Computed values

amorphous InGaZnO4 (cooled at 3 K/ps), O atom (neighbours Ga at 1.82 Å (which has 4 O), Zn at 1.93 Å (5 O), In at 2.26 Å (6 O)), defect-free, quenched sample 2, rearranged to a lower form, 1 eV broadening, energy scale calibrated to ZnO's measured peak
functional: r²SCAN with half a core hole
remark: such values missed their lab check; a learned potential made the glass
photon energy at which the O K-edge absorption cross section first reaches 0.25 Mb: 531.86 eV
O K-edge absorption centroid position in the 528–548 eV window: 538.76 eV
position of the 1st of 3 absorption peaks at the O K edge: 535.2 eV
energy of the 2nd of 3 peaks in the O K-edge XANES: 538.1 eV
energy position of peak 3 of 3 in the O K-edge absorption spectrum: 546.1 eV